Formula & Symmetry & System & Theory & Result \\
\hline
NbWGe2Si2 & Cm & - & GGA-PBE & electronic DOS in a window of about ±0.2 eV centered on the Fermi energy 0.272 states/eV per atom \\
orthorhombic MoNb(100) slab & #65 & 8.1 Å thick film & GGA-PBE & mean nearest-neighbor separation 2.685 Å; z_max − z_min of the slab's atomic positions 6.340 Å; shortest interatomic distance d_min 2.624 Å \\